Calculated properties

formula	case	method	remark	result
the reaction Ti(CH3CH(CH2)CH3)F3* → Ti(CH3C(CH2)CH3)F3* + H* on Al-terminated γ-TiAl(110)	-	r²SCAN+rVV10//rev-vdW-DF2	the same calculation in rev-vdW-DF2 missed its lab check; the barrier may be too low, as DFT didn't follow the whole path; the slab's lower magnetic state isn't used	transition-state energy relative to the adsorbed reactant 0.55 eV
the reaction CH2CHCH* → CH2CHC* + H* on Ir(211)	-	rev-vdW-DF2	this method missed its lab check	transition-state energy relative to the adsorbed reactant 0.87 eV
dissociation of adsorbed SiHCl$_{2}$ into adsorbed SiHCl and adsorbed Cl on the Si-terminated (021) surface of C49-TiSi$_{2}$ (indexed with a < c < b)	-	RPBE//rev-vdW-DF2	-	transition-state energy relative to the adsorbed reactant 0.77 eV
elementary step MoN(PF$_{3}$)$_{2}$* → Mo(PF$_{3}$)$_{2}$* + N* over Mo/N-terminated β-Mo$_{2}$N(001)	-	r²SCAN+rVV10//rev-vdW-DF2	the same calculation in rev-vdW-DF2 missed its lab check	transition-state energy relative to the adsorbed reactant 0.37 eV
dissociation of adsorbed Al(C$_{2}$H$_{5}$)I into adsorbed AlI and C$_{2}$H$_{5}$ on the Al-terminated Al$_{3}$Ti(110) surface	-	r²SCAN+rVV10//rev-vdW-DF2	the same calculation in rev-vdW-DF2 missed its lab check; the top lies below the separated reactants or products	transition-state energy relative to the adsorbed reactant 0.44 eV
the reaction SiHF2* → SiHF* + F* on Si-terminated CoSi2(111)	-	rev-vdW-DF2	this method missed its lab check	transition-state energy relative to the adsorbed reactant 0.47 eV
cyclo[CH(SiCl)CHCHCHCH](a) → Cp(a) + SiCl(a) step on a Mo$_{3}$Si(110) slab with Si termination	-	optB88-vdW//rev-vdW-DF2	the same calculation in rev-vdW-DF2 missed its lab check; the barrier may be far too high, as the path may not begin at the reactant's lowest pose	transition-state energy relative to the adsorbed reactant 0.62 eV
breakdown of Mo(OH)Cl$_{4}$ already adsorbed on molybdenum (110) into MoCl$_{4}$* and OH*	-	optB88-vdW//rev-vdW-DF2	the same calculation in rev-vdW-DF2 missed its lab check	transition-state energy relative to the adsorbed reactant 0.28 eV
the reaction SiH* → H* + Si* on Rh(211)	-	rev-vdW-DF2	this method missed its lab check	transition-state energy relative to the adsorbed reactant 0.01 eV
the reaction SiH4* → SiH3* + H* on Ru(0001) precovered with 7.9 O per nm²	1.02 nm² cell	RPBE//rev-vdW-DF2	it may split as it lands	transition-state energy relative to the adsorbed reactant 0.00 eV
surface reaction CH$_{3}$_ads → CH$_{2}$_ads + H_ads on NiAl(110), Al/Ni termination	-	optB88-vdW//rev-vdW-DF2	the same calculation in rev-vdW-DF2 missed its lab check	transition-state energy relative to the adsorbed reactant 0.92 eV
Ta(CH$_{3}$)$_{2}$Cl_ads → Ta(CH$_{3}$)$_{2}$_ads + Cl_ads on silicon-terminated TaSi$_{2}$(10$\bar{1}$2)	-	optB88-vdW//rev-vdW-DF2	the same calculation in rev-vdW-DF2 missed its lab check; the surface itself rearranges	transition-state energy relative to the adsorbed reactant 0.65 eV
reaction acac* → CH3C(O)CC(CH3)O* + H* on Al-terminated RuAl(100)	acac: acetylacetonate	r²SCAN+rVV10//rev-vdW-DF2	the same calculation in rev-vdW-DF2 missed its lab check	transition-state energy relative to the adsorbed reactant 0.82 eV
surface reaction Ta(CH$_{3}$O)$_{2}$(NH)* → Ta(CH$_{3}$O)$_{2}$* + NH* on the N termination of ε-phase TaN(10$\bar{1}$1)	-	RPBE//rev-vdW-DF2	-	transition-state energy relative to the adsorbed reactant 0.92 eV
breakdown of CH$_{3}$C already adsorbed on N/Ti-terminated TiN(100) into CH$_{3}$* and adsorbed C	-	r²SCAN+rVV10//rev-vdW-DF2	the same calculation in rev-vdW-DF2 missed its lab check	transition-state energy relative to the adsorbed reactant 1.65 eV
dissociation of adsorbed CH$_{3}$OH into adsorbed CH$_{3}$ and OH on Si-terminated hexagonal MoSi$_{2}$(10$\bar{1}$1)	-	r²SCAN+rVV10//rev-vdW-DF2	the same calculation in rev-vdW-DF2 missed its lab check; a structure isn't fully relaxed	transition-state energy relative to the adsorbed reactant 0.77 eV; transition-state energy relative to the gas-phase reactant 0.04 eV
the reaction SiI(CH3)3* → Si(CH3)3* + I* on Cu(111)	-	RPBE//rev-vdW-DF2	the reactant is unbound in this method, so this means little	transition-state energy relative to the adsorbed reactant 1.00 eV
the reaction CH3CH(CH3)NC(CH3)(O)NC(CH3)CH3* → CH3CH(CH3)NC(CH3)O* + CH3C(CH3)N* on Co(0001)	-	optB88-vdW//rev-vdW-DF2	the same calculation in rev-vdW-DF2 missed its lab check	transition-state energy relative to the adsorbed reactant 0.23 eV
the reaction RhH(PF3)* → Rh(PF3)* + H* on Si-terminated MnP-type RhSi(011) (axes b < a < c)	-	optB88-vdW//rev-vdW-DF2	the same calculation in rev-vdW-DF2 missed its lab check	transition-state energy relative to the adsorbed reactant 0.71 eV
reaction Al(N(CH3)2)(Me-amd)* → Al(N(CH3)2)* + Me-amd* on Al-terminated θ-CuAl2(001)	Me-amd: N,N'-dimethylacetamidinate	r²SCAN+rVV10//rev-vdW-DF2	the same calculation in rev-vdW-DF2 missed its lab check	transition-state energy relative to the adsorbed reactant 0.89 eV
surface reaction SiFI_ads → SiF_ads + I_ads on CoSi(100), Co/Si termination	-	r²SCAN+rVV10//rev-vdW-DF2	the same calculation in rev-vdW-DF2 missed its lab check; the slab's lower magnetic state isn't used	transition-state energy relative to the adsorbed reactant 0.23 eV
breakdown of WO(C$_{2}$H$_{5}$)Cl$_{3}$ already adsorbed on tungsten (110) into WOCl$_{3}$* and C$_{2}$H$_{5}$*	-	rev-vdW-DF2	this method missed its lab check; a lower path, on which other bonds change too, may exist; only an estimate, as no saddle converged	transition-state energy relative to the adsorbed reactant 1.02 eV
dissociation of SiH$_{2}$OCH(CH$_{2}$N(CH$_{3}$)$_{2}$)(CH$_{3}$)* into SiHOCH(CH$_{2}$N(CH$_{3}$)$_{2}$)(CH$_{3}$)* and H* on Ni/Si-terminated NiSi(111)	-	rev-vdW-DF2	this method missed its lab check; the barrier may be too low, as DFT didn't follow the whole path	transition-state energy relative to the adsorbed reactant 0.30 eV
SiCl* ⟶ Cl* + Si* dissociation on the Si-terminated (110) facet of Mo$_{5}$Si$_{3}$	-	r²SCAN+rVV10//rev-vdW-DF2	the same calculation in rev-vdW-DF2 missed its lab check; the saddle is mainly another motion than the bond's breaking	transition-state energy relative to the adsorbed reactant 1.09 eV
dissociation of adsorbed SiI$_{2}$CH$_{2}$CHCH$_{2}$ into adsorbed CH$_{2}$CHCH$_{2}$ and SiI$_{2}$ on the Si-terminated NiSi$_{2}$(111) surface	-	r²SCAN+rVV10//rev-vdW-DF2	the same calculation in rev-vdW-DF2 missed its lab check; a reactant or product has no intact minimum; further bonds break past the saddle	transition-state energy relative to the adsorbed reactant 1.20 eV
the reaction CH* → C* + H* on Ni-terminated δ-Ni2Si(100) (axes b < a < c)	-	optB88-vdW//rev-vdW-DF2	the same calculation in rev-vdW-DF2 missed its lab check	transition-state energy relative to the adsorbed reactant 1.27 eV
dissociation of adsorbed SiI$_{2}$CH$_{3}$ into adsorbed CH$_{3}$ and SiI$_{2}$ on the Si-terminated NbSi$_{2}$(10$\bar{1}$2) surface	-	RPBE//rev-vdW-DF2	-	transition-state energy relative to the adsorbed reactant 1.12 eV